DFT results

We ran PBEsol on Sb at the Mg position (SbMg) in akimotoite (MgSiO3) in R-3, no. 148 (site fraction 1/14) (remark: doubtful: the cell isn't fully relaxed) and found that its cell spin magnetic moment is 1 μ_B and its maximum atom-resolved spin moment is 0.210 μ_B.